aqueous-phase scission of the gallium–nitrogen bond in Ga(OH)2(H2O)-NHGa(OH)2(H2O) (a molecular model for GaN) by H3PO4, extra explicit waters: 3, etchant: 1 M, path: new group binds to the metal first | ωB97M-V/C-PCM//B3LYP-D4 (remark: this method missed its lab check; the change with temperature is unreliable; the metal has fewer neighbors than in many solids, so may react far more easily than its film; the metal may hold too few waters; ωB97M-V's barriers on metals are below measured ones; forms with a further bridge, which can be much lower, were left out) | log10(k_Eyring/s⁻¹) per bond at 80 °C with 1 mol/L etchant: 1.7 | log10(k_Eyring/s⁻¹) per bond at 160 °C with 1 mol/L etchant: 3.8
BH3* → BH2* + H* on Mo(111) | harmonic transition-state theory on optB88-vdW//rev-vdW-DF2 (remark: the same calculation in rev-vdW-DF2 missed its lab check on barriers) | 200 °C forward rate constant, log10(k/s⁻¹): 10.4 | 300 °C forward rate constant, log10(k/s⁻¹): 10.9 | 400 °C forward rate constant, log10(k/s⁻¹): 11.3 | log10 of the backward rate constant in site⁻¹ s⁻¹ at 300 °C and unit coverages: 8.1 | log10 of the fraction of gas-phase collisions with the surface that lead to reaction at 300 °C: 0.0